Simulation summary

* Ge2 Se1 Te1 [#160], F_Te defect: HSE06 hybrid DFT charge-state transition level (0/-) referenced to the VBM 0.01 eV, charge-state transition level (0/-) under the CBM 0.44 eV
* Ca1 Fe4 O6 [#63], (001)-oriented surface, top layer O, then Fe, from the bulk band edges: HSE06 hybrid DFT E_vac − E_VBM 5.45 eV
* P14 Sn1 Zn1 [#62], Ge_P defect, crystallographic site 8d, x/a = 0.02, y/b = 0.58, z/c = 0.85: r2SCAN with HSE06 band edges (remark: further charges may be stable) emission linewidth at room temperature for electron capture by the 0 charge state 0.30 eV
* Fe7Sn8 [P2/m], (100) surface, ending in half a plane of Fe over Sn: r2SCAN meta-GGA vertical relaxation of surface iron (negative towards the centre of the slab) -0.20 Å